First-principles data

the reactant complex of the gas-phase protolysis MoF5 + HCOOH → Mo(HCOO)F4 + HF, doublet by ωB97X-D3(BJ) => Mo-F distance (bond that the reaction breaks) 1.95 Å, Mo-F Mayer bond order (bond that the reaction breaks) 0.67, H-O distance (bond that the reaction breaks) 1.01 Å, H-O Mayer bond order (bond that the reaction breaks) 0.86, Mo-O distance (bond that the reaction forms) 2.18 Å, Mo-O Mayer bond order (bond that the reaction forms) 0.40